{"formula": "Li2HgSiTe4", "sg": "I-42m", "xc": "PBEsol", "remark": "doubtful", "ε∞ (isotropic average)": 9.000, "isotropically averaged refractive index n(λ → ∞)": 3.000}